Simulation summary

Task: estimate the hybrid DFT (HSE06) result for aluminum-site lithium (Li_Al) in wurtzite AlN (charge -2).
Answer: Li–N distance to the 3 nearest N neighbors 2.01 angstrom, stretching force constant between lithium and each of its 3 nearest nitrogen atoms 2.0 eV/Å², 4th shortest Li–N interatomic distance 2.05 angstrom and Li–N stretching force constant for the 4th nearest N atom 1.2 eV/Å²